First-principles data

the gas-phase reaction YCl2(OH) → YCl2 + OH by CCSD(T)//PBE0-D3(BJ) (remark: not checked against measurements) => enthalpy of bond dissociation at 298 K 542.1 kJ mol⁻¹
freestanding MoS2 monolayer with adsorbed H2O, coverage 0.72 × 10¹⁴ cm⁻², molecular state by r2SCAN+rVV10 => adsorption-induced deformation energy of the surface 0.00 eV, molecular deformation energy on adsorption 0.00 eV, adsorbate-surface interaction energy relative to the deformed fragments -0.14 eV, non-local van der Waals contribution to the adsorption energy -0.08 eV, ΔZPE of adsorption 0.02 eV, largest harmonic wavenumber of the adsorbed species 3877 cm^-1